First-principles data

With r²SCAN, we obtain for the (11-20) surface of AsHfPZr (P-6m2, #187) (9.2-Å-thick slab) a work function of 3.9 eV.

With LDA, we obtain for a two-dimensional structure of Hf2NbTe2 (I4/mmm, #139) (1 monolayer) a work function of 4.1 eV.

Calculations on Ti on the Zr site in Ge2Ni3Zr (P63/mmc, #194) (sublattice concentration 1/6) with PBEsol yield a near-Fermi-level density of states (DOS, window half-width ≈ 0.4 eV) of 0.664 states/eV per atom.

With r²SCAN, we obtain for Au3CuNi2Sn6 (P-3m1, #164) a lattice parameter along the a axis of 4.161 angstrom and a unit-cell parameter c of 15.91 angstrom.

With HSE06, we obtain for the (110) surface of Hf3Zn2 (P4/mmm, #123) (4.6-Å-thick slab) a calculated E_gap of 0.0 eV.

Calculations on a neutral Ga-on-Ta antisite defect (14-fold site) in B2GaTa5 (Fmmm, #69) (supercell size: 32 atoms) with BEEF-vdW yield a near-Fermi-level density of states (DOS, window half-width ≈ 0.4 eV) of 0.405 states/eV per atom.

With HSE06, we obtain for a neutral Al vacancy (site 1 of 2) in BaAl2S4 (P4/nbm) (28-atom cell, from the pure elements) a formation energy E_f of 6.2 eV.

Calculations on Fe substituting for Bi in Ba4ScBi3O12 (Im-3m) (1 in 6) with HSE06 yield a cell spin magnetic moment of 5 μ_B and a maximum local spin moment of 4.139 μ_B.

With r²SCAN, we obtain for AsNi2PPdRh (P4mm, #99) a near-Fermi-level density of states (DOS, window half-width ≈ 0.4 eV) of 0.455 states/eV per atom, a Hill shear modulus of 37.28 GPa, a polycrystalline Young's modulus (Hill) of 105.0 GPa, an elastic stiffness constant C11 of 214.9 GPa, an elastic stiffness constant C12 of 178.2 GPa and an elastic stiffness constant C13 of 152.1 GPa.

With HSE06, we obtain for CdCr2O8Sr (I-4m2, #119) an atomic volume of 14 Å^3/atom.

Calculations on Ag2Al2SSe3 (C2, #5) with PBEsol yield a compression modulus of 47 GPa.

With HSE06, we obtain for a neutral Se-on-Br antisite defect (site 1 of 2) in Br6SeTl2 (I4/m, #87) (supercell size: 36 atoms) (remark: doubtful: the run may have ended in a false, metastable or unconverged electronic or spin state) a calculated widest band gap in the vicinity of the Fermi level of 1.849 eV, a calculated energy gap between occupied and unoccupied states of 0.000 eV and a maximum local spin moment of 0.506 μ_B.

With MACE-MPA-0 (machine-learned potential), we obtain for Cu2GeTe3 (Cmc21, #36) an atomic volume of 28 Å^3/atom.

With PET-OMat-S (machine-learned potential), we obtain for Lu2S2Te (Immm, #71) a frequency of the lowest Γ-point optical mode (negative values denote imaginary frequencies) of 34.62 cm^-1.

Calculations on a neutral Ir-on-Zr antisite defect in Ir6TaZr (P4/mmm, #123) (32 atoms per supercell, pure elements as reference) with r²SCAN+SOC (remark: doubtful: it includes the strain energy of another functional's geometry) yield a formation energy E_f of 4.2 eV.

With HISS, we obtain for Co3Cu2Ni (P-6m2, #187) a magnetic moment of 1.0 μB/atom.

Calculations on In on the Ge site (site 1 of 2) in ordered Sn0.0625Ge0.125Si0.8125 (P-42m, #111) (sublattice concentration 1/4) with LDA (remark: doubtful) yield a cell spin magnetic moment of 0.078 μ_B and a maximum local spin moment of 0.005 μ_B.

Calculations on CdMg3P3Rb (Pmm2, #25) with r²SCAN yield an electron effective mass m* of 0.39 m_0.

Calculations on the (100) surface of GaNbZr (P4/nmm, #129) (5.7-Å-thick slab) with GAM yield a work function of 3.5 eV.

Calculations on a neutral Se monovacancy (site 2 of 5) in Hf4Se10Ta (P-3m1, #164) (supercell size: 45 atoms) with r²SCAN+D3(BJ)-ATM yield a near-Fermi-level density of states (DOS, window half-width ≈ 0.4 eV) of 0.326 states/eV per atom.

With HSEsol, we obtain for the (11-20) surface of Ni3Ga2Al (P-3m1) (8.1 Å film) a work function of 4.9 eV.

Calculations on Mg14YSn (Amm2) with optB88-vdW yield a near-Fermi-level density of states (DOS, window half-width ≈ 0.4 eV) of 0.452 states/eV per atom.

Calculations on the (110) surface of Hf3InTi (Cmcm, #63) (8.1-Å-thick slab) with vdW-DF3-opt2 yield a work function of 4.1 eV.

With r²SCAN, we obtain for the (010) surface of ordered Sc0.6Ga0.4N (Immm, #71) (8.9-Å-thick slab) a surface energy of 1.1 J/m^2.